Computed values

| Formula | Symmetry | Functional | MLIP-optimized volume [Å³/atom] | MLIP formation energy of the MLIP-relaxed structure [eV/atom] | Energy above hull (E_hull) from relaxation with only a machine learning interatomic potential [meV per atom] |
|---|---|---|---|---|---|
| zinc nickel sulfide (Zn4NiS5) | P3m1, no. 156 | the learned potential PET-OMATPES, at its own relaxed structure and not DFT's | 18.65 | -0.803 | 69 |
| Sc-Pt-Sn compound Sc2PtSn2 | P4/mbm, no. 127 | a learned potential, which relaxed it where DFT didn't | 20.82 | -0.741 | 198 |
| barium palladium chloride (BaPdCl6) | R-3, no. 148 | a learned potential, which relaxed it where DFT didn't | 23.78 | -1.394 | 32 |
| Li-Fe-Pd compound Li8Fe2Pd9 | P-3m1, no. 164 | a learned potential, which relaxed it where DFT didn't | 13.45 | -0.327 | 34 |
| LuBiF6 | P-6 | a learned potential, which relaxed it where DFT didn't | 13.55 | -3.363 | 35 |
| GdReO4I2 | C2221 | the learned potential PET-OMATPES, at its own relaxed structure and not DFT's | 24.32 | -1.913 | 18 |
| KWON | R-3m, no. 166 | the learned potential PET-MAD, at its own relaxed structure and not DFT's | 12.22 | -1.168 | 177 |
| Ba-Ir-Zn compound BaIrZn4 | Cmcm, no. 63 | the learned potential PET-MAD, at its own relaxed structure and not DFT's | 19.46 | -0.273 | 2 |
| barium manganese oxide (BaMnO2) | Pna21, no. 33 | a learned potential, which relaxed it where DFT didn't | 18.07 | -2.413 | 84 |
| CaAlOsO5 | C2/c | a learned potential, which relaxed it where DFT didn't | 11.97 | -2.404 | 27 |
| copper oxide (Cu3O4) | P21/c, no. 14 | a learned potential, which relaxed it where DFT didn't | 10.98 | -0.536 | 127 |
| lithium magnesium nickel hydride (LiMgNi2H6) | R-3m, no. 166 | the learned potential PET-OMATPES, at its own relaxed structure and not DFT's | 6.99 | -0.272 | -16 |
| sodium vanadium oxide (Na2V4O9) | P-4, no. 81 | a learned potential, which relaxed it where DFT didn't | 15.01 | -2.436 | 42 |
| strontium rhenium oxide (Sr5Re2O12) | P-1, no. 2 | a learned potential, which relaxed it where DFT didn't | 13.79 | -2.593 | -4 |
| Ca4MnO5 | R3m | a learned potential, which relaxed it where DFT didn't | 13.44 | -2.999 | 46 |